Calculated properties

## hexagonal MgTe(11-20)/hexagonal ZnO(11-20)
r2SCAN+rVV10 results
work of separation: 0.947 J/m²
shortest distance across: 1.99 Å
interface dipole: 0.623 eV